First-principles data

r2SCAN+rVV10 run on Pa3Rb4S12U (space group Im-3m, no. 229) finished: calculated band gap Eg = 1.1 eV